First-principles data

LaCuO3 [R-3c], Zn substituting for Cu, 1 in 8 by r2SCAN => density of states within about 0.4 eV of the Fermi level 0.239 states/eV per atom
Sc2Pd8Te [P4/mmm], neutral interstitial hydrogen atom (H(i)), 33-atom supercell by r²SCAN+SOC => density of states within about 0.4 eV of the Fermi level 0.268 states/eV per atom
Ti4O5 [I4/m] by MGGAC => density of states within about 0.4 eV of the Fermi level 0.481 states/eV per atom
ScTiPd2 [P4/mmm], neutral vacant palladium site (VPd), 32-atom supercell by PBEsol => density of states within about 0.4 eV of the Fermi level 1.163 states/eV per atom
ScPd5Si [P4/mmm], lead on the silicon site (PbSi), 1/4 substitution by PBEsol => density of states within about 0.4 eV of the Fermi level 0.245 states/eV per atom
RhCu3 [I4/mmm], silver on the copper site (AgCu) (site 1 of 2), 1/24 substitution by SG4 => density of states within about 0.4 eV of the Fermi level 0.898 states/eV per atom
ScSe (scandium monoselenide) [P-6m2], sulfur on the selenium site (SSe), 1/18 substitution by LDA => density of states within about 0.4 eV of the Fermi level 1.020 states/eV per atom
Sr4Nb3O10 [I4/mmm], barium on the strontium site (BaSr) (9-fold site), 1/8 substitution by rev-vdW-DF2 => density of states within about 0.4 eV of the Fermi level 0.255 states/eV per atom